DFT results

According to RPBE//rev-vdW-DF2, MoCl₃* → MoCl₂* + Cl* on Mo(111) has an activation barrier relative to the adsorbed reactant of 0.18 eV.

According to RPBE//rev-vdW-DF2, CH₃C(CH₂)C(CH₂)CH₂* → CH₃C(CH)C(CH₂)CH₂* + H* on Ru(101̄5) has an activation barrier relative to the adsorbed reactant of 0.72 eV.